Compound & Symmetry & Case & Theory & Calculated band gap [eV] & measured \\
\hline
Cs$_2$MnSe$_2$ & Ibam & - & r2SCAN+rVV10 & 2.5 & - \\
CuCd$_{26}$Se$_{26}$I & F$\bar{4}$3m & - & HSEsol & 1.1 & - \\
AlPSeS$_3$ & P$\bar{4}$ & - & HSE06+D3 & 2.8 & - \\
Sc3IrO6 & R-3 & - & HSE06 & 3.9 & - \\
kyanite (Al$_2$SiO$_5$) & - & - & HSE06 & 7.8 & band gap = 9.4 eV (kyanite, 300 K, normal-incidence specular reflectance) \\
NaLiMgSiTe$_4$ & Pc & - & r2SCAN+rVV10 & 2.1 & - \\
cubic Sc$_2$O$_3$ & - & no spin & r²SCAN & 4.4 & Sc2O3 (Ia-3): band gap = 5.7 eV \\
CaYAlGeO$_6$ & Ibca & - & HSE06 & 5.4 & - \\
K$_{19}$InSn(CN$_2$)$_{11}$ & P1 & - & HSE06 & 3.7 & - \\
LaOF & Pnma & - & HSE06 & 6.1 & - \\
Ge15As8Te4 & Pm-3n & - & r2SCAN+rVV10 & 0.5 & - \\
ordered TaGa$_{0.5}$Al$_{0.5}$ & P4mm & - & r²SCAN & 0.0 & - \\
PdTi7Si16O46(O2) & P2 & - & r2SCANh & 2.6 & - \\
Cd2Zn3I8 & P21/m & - & r2SCANh & 3.2 & - \\
V$_2$W$_2$O$_{11}$ & P$\bar{1}$ & - & DD-r2SCANH with spin-orbit coupling & 3.6 & - \\
MgTiO$_2$ & R$\bar{3}$m & - & HSE06 & 1.6 & - \\